compound	symmetry	method	average volume per atom [Å3/atom]
Ta2TiNi3Al18	C2	EAM (force field)	16.0
Sc3RhAl3Sn2	P-62m	SevenNet-0 (machine-learned potential)	19.8
WTa6	C2/m	PET-MAD-S 1.6 (machine-learned potential)	17.7
Y3Pd2Mg	P4/mmm	optPBE-vdW	23.6
Pd5Au4Ag2	P-1	PET-MAD-S 1.6 (machine-learned potential)	16.3
SrTaIr	P4/nmm	r2SCAN meta-GGA	25.7
HgP2	P43212	SevenNet-l3i5 (machine-learned potential)	24.0
Ni3AuSn2Bi	P1	HISS	17.6
LiYPo2	R-3m	HSE06 hybrid DFT	30.7
Bi5SbS2Te7	Cm	r2SCAN+D3(BJ)	32.8
MgTi5Ni6	Immm	r2SCAN meta-GGA	13.6
spinel Sn3N4	Fd-3m	r2SCAN meta-GGA	13.2